{"formula": "diamond-cubic Ge", "sg": "Fd3̄m", "case": "point defect Ni(Ge), total spin moment of 1 μB in the -1 charge state and 2 μB in the -2 charge state", "xc": "r2SCAN meta-GGA", "remark": "the spin is unsure; such values missed their lab check", "Franck–Condon relaxation energy in charge state -1 after a vertical transition from charge state -2 [eV]": 0.03, "HR factor, q = -1, starting at the q = -2 geometry": 3.2, "1D effective phonon energy ħΩ, charge -1, -1/-2 CCD [meV]": 11, "Franck–Condon relaxation energy in charge state -2 after a vertical transition from charge state -1 [eV]": 0.05, "HR factor, q = -2, starting at the q = -1 geometry": 3.8, "1D effective phonon energy ħΩ, charge -2, -1/-2 CCD [meV]": 12}
{"formula": "Ca/Sn co-substituted wurtzite GaN with cation-site fractions of 16.7% Ca and 16.7% Sn", "case": "no applied stress, one SQS realization with cell contents Ga₃₂Ca₈Sn₈N₄₈, uniformly poled (one domain)", "xc": "r²SCAN+rVV10", "remark": "not checked against measurements", "piezoelectric modulus e33 [C/m²]": 1.13, "piezoelectric modulus e31 [C/m²]": -0.51, "piezoelectric modulus e15 [C/m²]": -0.35, "thin-film piezoelectric stress constant e31,f (clamped) [C/m²]": -0.96}
{"formula": "clean monoclinic HfO₂(1̄11) slab", "case": "surface Hf atom (bonded to 6 O, and to N of the adsorbate; 0.8 Å below the adsorbate-free surface's top heavy atom; one of 2 alike) beside intact adsorbed HfCp(NMe2)3, θ = 0.76 nm⁻²", "xc": "HSE06 ΔSCF on r²SCAN+rVV10 geometries", "remark": "its lab check passed, but had no case like this; less sure for a transition metal in a compound", "Hf 4f7/2 CLS relative to the substrate component [eV]": -0.24}
{"formula": "the reaction CH2CNH* → CHCNH* + H* on Rh(111)", "xc": "rev-vdW-DF2", "remark": "not checked against measurements", "ΔE of reaction with adsorbates at infinite separation [eV]": 0.16}
{"formula": "indium gallium zinc oxide InGaZnO₄", "sg": "P2/m", "case": "(Hᵢ–Fᵢ) defect complex, Ga and Zn ordered in rows, charge +1, spin 1/2, about C1 symmetry, nucleus: In with 6 O at 2.15 to 2.26 Å, 3.16 Å from the atom with the most spin", "xc": "HSE06 hybrid DFT", "remark": "a lower, rearranged state exists; the isotropic part lacks core polarization", "isotropic hyperfine coupling constant a_iso for ¹¹⁵In [MHz]": -11.9, "¹¹⁵In anisotropic HF coupling A_aniso (A∥ = A_iso + 2A_aniso) [MHz]": -0.20}
{"formula": "gas-phase dissociative ionization e⁻ + AlCl2(NMe3) → AlCl2⁺ + NMe3 + 2 e⁻", "xc": "CCSD(T)//ωB97X-D3(BJ)", "remark": "not checked against measurements", "reaction threshold energy from thermochemistry at 0 K [eV]": 9.30}
{"formula": "hafnium zirconium oxide HfZrO₄", "sg": "Pc", "case": "(Hᵢ–Y(Zr)) defect complex, polar orthorhombic phase, Hf and Zr in alternate (001) planes, charge -2, C1 symmetry, local vibrational mode: the 3rd highest of 3", "xc": "r2SCAN meta-GGA", "deuterium isotopic shift Δν in the harmonic approximation (D substituted for the defect H) [cm-1]": -281.3, "harmonic H/D frequency ratio with the defect's H replaced by D": 1.339}
{"formula": "Mo (110), bare", "case": "pentanenitrile adsorbed, in-plane cell area 1.12 nm²", "xc": "transition-state theory on rev-vdW-DF2//r²SCAN+rVV10", "remark": "this method missed its lab check on desorption", "activation energy of non-dissociative desorption at 250 °C (Arrhenius) [eV]": 3.42, "decadic logarithm of the molecular desorption rate constant in s⁻¹ at 150 °C": -22.0, "decadic logarithm of the molecular desorption rate constant in s⁻¹ at 250 °C": -14.2, "decadic logarithm of the molecular desorption rate constant in s⁻¹ at 350 °C": -8.9, "decadic logarithm of the molecular desorption rate constant in s⁻¹ at 450 °C": -5.1}
{"formula": "rhombohedral AlF₃", "case": "point defect Ga(Al), at the chemical-potential limit giving the lowest formation energy, Δμ(Ga) = 0 eV, Δμ(Al) = -3.87 eV (elemental references)", "xc": "r²SCAN with HSE06 band edges", "remark": "not checked against measurements", "formation energy at the VBM for charge state 0 [eV]": 0.09, "formation energy at the VBM for charge state -1 [eV]": 9.74}
{"formula": "3C-GaP", "case": "(V(P)–V(Ga)) defect complex, charge -1, spin 1/2, about Cs symmetry, nucleus: Ga with 4 P at 2.36 to 2.39 Å, 6.78 Å from the atom with the most spin", "xc": "DD-PBE0 on HSE06 geometries", "remark": "this charge is never the stable one; the isotropic part lacks core polarization", "A_iso(⁶⁹Ga) [MHz]": 18.9, "⁶⁹Ga anisotropic hyperfine parameter b (A∥ = a + 2b) [MHz]": 1.77}
{"formula": "one Cd atom on defect-free freestanding single-layer 1H-WS₂", "xc": "RPBE on r²SCAN+rVV10 geometries", "remark": "not checked against measurements", "through-plane migration barrier across the sheet from the landing site [eV]": 9.70}
{"formula": "SiH3(NMe2) adsorbed on bare RuAl(110)", "case": "adsorbed without dissociation, 1.00/nm²", "xc": "rev-vdW-DF2", "remark": "the same calculation in r2SCAN+rVV10 missed its lab check; at best metastable, as a reacted form is lower in r2SCAN+rVV10", "E_ad (negative values indicate attraction to the surface) [eV]": -1.02}
{"formula": "TiNiSi-type YPdAl", "case": "r2SCAN-relaxed structure, b < a < c", "xc": "HSE06 + Boltzmann transport with a constant mean free path", "remark": "not checked against measurements", "[ρ(B) − ρ(0)]/ρ(0) (orbital, B ⊥ J, mean of three axes, Bλ = 100 T nm) [%]": 2.1, "[ρ(B) − ρ(0)]/ρ(0) (orbital, B ⊥ J, mean of three axes, Bλ = 1000 T nm) [%]": 42, "orbital LMR at B × MFP = 100 T nm (mean of three axes) [%]": 0.77, "orbital LMR at B × MFP = 1000 T nm (mean of three axes) [%]": 12}
{"formula": "gas-phase reaction GeI → Ge + I", "xc": "PBE0-D3(BJ)", "remark": "spin-orbit coupling is treated only roughly", "r(Ge-I), leaving ligand, reactant geometry [Å]": 2.525, "total Wiberg-Mayer bond order to the leaving ligand": 1.34, "relaxed stretching force constant of the bond being broken [N/m]": 161, "q_Bader(LG), reactant (LG = leaving group) [e]": -0.40, "electronic dissociation energy to unrelaxed fragments [kJ/mol]": 311}
{"formula": "Pca2_1 ZrO₂ (010) slab in vacuum (2 cation layers)", "case": "polarization axis c, lattice free to relax in plane, areas based on the as-cleaved geometry, adsorbate-free", "xc": "r²SCAN+rVV10", "remark": "not checked against measurements; the film left that phase as it relaxed, and what it became depends on the search", "avg. cation Bader charge, cation layer no. 1 from surface, avg. of both faces [e]": 2.61}
{"formula": "W(110)-(2×1)-O (0.5 ML, threefold hollow sites)", "case": "reaction H2 → H* + H* (with one H going to the surface's O), in-plane cell area 1.13 nm²", "xc": "rev-vdW-DF2//r²SCAN+rVV10", "remark": "r2SCAN+rVV10 missed its lab check on barriers; a lower path may exist", "reaction barrier from the adsorbed state [eV]": 0.98, "saddle-point energy relative to the isolated reactants [eV]": 0.93}
{"formula": "wurtzite AlN", "sg": "P6₃mc", "case": "point defect As(Al), charge -1, spin 1/2, about Cs symmetry, nucleus: Al with 4 N at 1.83 to 1.91 Å, 3.42 Å from the atom with the most spin, mean of 2 alike", "xc": "PBEsol on HSE06 geometries", "remark": "this charge is never the stable one", "²⁷Al quadrupolar coupling constant [MHz]": -5.85, "N↑ − N↓ in the atom's Voronoi cell [electrons]": 0.003}
{"formula": "amorphous Si2N2O", "case": "reaction Si-O + HF → Si-F + H-O of one molecule with one Si-O bond, at one 1.62 Å bond picked for a low transition state, with the attacked Si bonded to 2 O and 2 N, and the leaving O to 2 Si at an angle of 94° to the bond", "xc": "r²SCAN+rVV10", "remark": "a learned potential made the glass; other bonds change too; the molecule splits at another bond first; the attacked bond doesn't fully break", "zero-point energy correction to the reaction energy (relative to the free gas and the empty glass) [eV]": 0.11}
{"formula": "alpha-quartz SiO2", "sg": "P3221", "case": "interstitial F next to interstitial H, charge -1, spin 1/2, about C1 symmetry, nucleus: O with 2 Si at 1.60 to 1.62 Å, 2.57 Å from the atom with the most spin, the higher in isotropic coupling's size of 2 such", "xc": "HSE06 hybrid DFT", "remark": "this charge is never the stable one", "¹⁷O A-tensor eigenvalue of smallest magnitude [MHz]": -3.54, "¹⁷O principal hyperfine coupling constant (middle by magnitude) [MHz]": -3.59, "¹⁷O principal hyperfine coupling constant (largest in magnitude) [MHz]": -11.1, "core-polarization contribution to the ¹⁷O isotropic hyperfine coupling constant [MHz]": 1.67}
{"formula": "fully H-covered Si(111) (one terminal H per top Si)", "case": "surface Si atom (bonded to H and 3 Si; 0.9 Å below the adsorbate-free surface's top heavy atom) beside reacted Cl2 (split into 2 × Cl (on Si)), θ = 0.87 nm⁻²", "xc": "r²SCAN on r²SCAN+rVV10 geometries", "remark": "other products may be lower", "ground-state partial charge on Si from Bader analysis [e]": 0.47, "final-state partial charge on Si from Bader analysis, including the charge of the core hole [e]": -0.84}
{"formula": "interstitial H atom in the vicinity of the a-HfO₂/a-InGaZn₄O₇ interface", "case": "5.8 Å deep in the amorphous HfO₂ measured from interface #2, number of bonds: 1 to O for charge +1 e, 2 to Hf for charge -1 e", "xc": "HSE06 hybrid DFT", "remark": "one site in one model; one charge is only metastable; its depth differs with its charge; this method missed its lab check; includes rebonding", "E − E_V of amorphous InGaZn₄O₇ for the vertical 0 → +1 transition [eV]": 0.30, "energy gained by relaxing the defect in charge state +1 from the geometry of charge state 0 [eV]": 5.69, "mass-weighted displacement ΔQ between charge states +1 and 0 [amu^½ Å]": 20.7}
{"formula": "zinc-blende SiGe", "sg": "F-43m", "case": "B migration by the interstitial mechanism, an ordered alloy, path: the lowest for long-range travel, charge +1", "xc": "HSE06 hybrid DFT", "remark": "not checked against measurements", "diffusion barrier [eV]": 0.64}
{"formula": "yttrium rhodium silicide YRh₂Si₂", "sg": "I4/mmm", "xc": "PBEsol + Boltzmann transport", "remark": "the same calculation in r2SCAN missed its lab check", "ρ_ph along the a axis at 373 K [μΩ cm]": 30.2, "c-axis phonon-limited resistivity at 373 K [μΩ cm]": 13.9, "phonon-limited electrical resistivity at 373 K, averaged over directions [μΩ cm]": 21.7}
{"formula": "electron-induced dipolar dissociation of gaseous CClI₂ into I⁻ and CClI⁺", "xc": "CCSD(T)//ωB97X-D3(BJ)", "remark": "not checked against measurements", "reaction threshold energy from thermochemistry at 0 K [eV]": 7.36}